HISS gives In3AlAs4 [R3m] a calculated energy gap of 1.25 eV.
r²SCAN+D3(BJ)+SOC gives Ta₄Mo₃ [R3̄m, rhombohedral] (using the V₄Mo₃ cell parameters) an average DOS within approximately ±0.2 eV of the Fermi level of 0.453 states/eV per atom.
HSE06 predicts that Ti₅MoSi₂ [P4̄m2, tetragonal] has a calculated energy gap of 0.00 eV.
MACE-MPA-0 (machine-learned potential) predicts that In₂Al₂PSb₃ [R3m, rhombohedral] (using the In₂Ga₂PSb₃ cell parameters) has a lowest optical-branch frequency at the BZ center (negative for an imaginary mode) of 32.07 cm^-1.
r²SCAN+rVV10 predicts that ZnHgWO₄ [Cc, monoclinic] has a volume per atom of 14.6 Å3/atom.
r2SCAN gives Zr₂TaSiC₄ [P3m1, trigonal] (biaxial ε_∥ = -1.5%, (112̄0) plane) a lowest optical-branch frequency at the BZ center (negative for an imaginary mode) of 54.31 cm^-1.
MACE-MPA-0 (machine-learned potential) predicts that Ni2Al [Cmc21] (at 2.5 GPa) has a volume per atom of 11.8 Å3/atom.
optB88-vdW gives In₄NSb₂As [Cm, monoclinic] an average DOS within approximately ±0.4 eV of the Fermi level of 0.164 states/eV per atom.